Computed values

Mn_6 on F-terminated TiN(111), F filling every site of the next N layer, most stable configuration found, no reaction with the surface
functional: RPBE
remark: the same calculation in r2SCAN+rVV10 missed its lab check; a larger cell may hold a lower, longer shape; rests on an intact structure that is metastable against reacting with the surface; a cluster changed between flat and heaped in this method; an idealized termination
E$_{b}$ = (E$_{slab}$ + n E$_{atom}$ − E$_{cluster}$/slab)/n: 1.34 eV
energy cost of dividing into two surface-bound clusters with 4 and 2 atoms: 2.82 eV
energy cost of dividing into two surface-bound clusters with 3 and 3 atoms: 3.29 eV